- gallium nitride (GaN), osmium-for-gallium substitution, charge +2, spin 1/2, about Cs symmetry, nucleus: N with 1 Os at 1.88 Å and 3 Ga at 2.02 to 2.06 Å, 1.88 Å from the atom with the most spin, mean of 2 alike: DFT-HSE06 smallest-magnitude principal value of the ¹⁴N hyperfine tensor -3.72 MHz, nitrogen-14 hyperfine interaction tensor eigenvalue with the middle absolute value -4.63 MHz, A(¹⁴N) principal value (largest in magnitude) 8.51 MHz, part of the ¹⁴N hyperfine constant a_iso due to core-electron spin polarization -3.14 MHz